With r²SCAN, we obtain for cubic titanium difluoride (Fm-3m) an energy of formation of -3.21 eV per atom.

Calculations on orthorhombic Ce2Ru5B4 (Fmmm) (spin-paired calculation) with r²SCAN yield a bulk modulus of 201 GPa.

With HSEsol, we obtain for Rb2MoSe4 (Pnma) a calculated band gap of 1.58 eV.

Calculations on LiPdPtAs (P4/nmm) with GGA-PBE yield a net moment of 0.00 μB per atom.

Calculations on LuIr2P2 (I4/mmm) with r²SCAN yield a volume of 15.2 Å³ per atom.

Calculations on tetragonal Nb2SbN2 (I4/mmm) with r²SCAN+rVV10 yield a net moment of 0.00 μB per atom.

With GGA-PBE, we obtain for tetragonal CsCuBeCl4 (I-4) an energy of formation of -1.36 eV per atom.

With r²SCAN, we obtain for K3Cu3AlF12 (R-3m) a largest atomic moment of 0.72 μB, a magnetisation of 0.00 T and a lead of parallel spins over the best other order of -49 meV per magnetic atom.